DFT results

r²SCAN predicts that germanium in the (001) face of silicon at −3 percent strain with the antimony chemical potential set to Δμ = −0.31 eV has an excess surface free energy per unit area of 0.686 J/m2, a Δμ at which the surface clears of -0.983 eV, a distance from a phase boundary of 0.67 eV and an energy change upon segregation ΔE_seg of -0.0436 eV.